First-principles data

Compound; Space group; Method; Principal component of the electric field gradient at the niobium site [×10²¹ V/m²]; Electric field gradient asymmetry η at the niobium nucleus; Magnitude of the Nb quadrupole coupling constant [MHz]; Highest ν_NQR(Nb) [MHz]
Nb2Cr3B4; P21/c; r2SCAN meta-GGA; 4.40; 0.23; 34.0; 5.65